## K2CdZnF6 in Fm-3m
DFT-PBEsol results
magnetic moment per atom: 0.00 μ_B/atom

## Ba2CoSbO6 in C2/c
PBE+U results
magnetic moment per atom: 0.00 μ_B/atom

## LaTeBr in Pnma
r²SCAN+D4 results
magnetic moment per atom: 0.00 μ_B/atom

## Li4Mg3GeAs2 in P3m1
DFT (r2SCAN) results
magnetic moment per atom: 0.00 μ_B/atom

## Zr3TiCo4 in Im-3m
DFT (r2SCAN) results
magnetic moment per atom: 0.48 μ_B/atom

## ReO3-type CaNbF6
DFT (r2SCAN) results
magnetic moment per atom: 0.00 μ_B/atom

## ThUS3 in Pnma
DFT-PBE results
magnetic moment per atom: 0.00 μ_B/atom

## SrPt3Si2 in P6/mmm
DFT (r2SCAN) results
magnetic moment per atom: 0.00 μ_B/atom

## NaRuIrO6 in P2_1/m
DFT (r2SCAN) results
magnetic moment per atom: 0.00 μ_B/atom

## NaAu3Tl2As2 in R3m
r²SCAN+rVV10 results
magnetic moment per atom: 0.00 μ_B/atom

## SrThTe2 in R-3m
r²SCAN+rVV10 results
magnetic moment per atom: 0.00 μ_B/atom

## Cu2ZrTe3 in C2/m
DFT (r2SCAN) results
magnetic moment per atom: 0.00 μ_B/atom

## ThNiB4 in P4/mmm
DFT (r2SCAN) results
magnetic moment per atom: 0.00 μ_B/atom

## Tl2PtS2 in Pbam
r²SCANh results
magnetic moment per atom: 0.00 μ_B/atom

## LaMn in Pm-3m
DFT (r2SCAN) results
magnetic moment per atom: 1.95 μ_B/atom

## TaAsF8 in P2_1/m
r²SCAN+D4 results
magnetic moment per atom: 0.00 μ_B/atom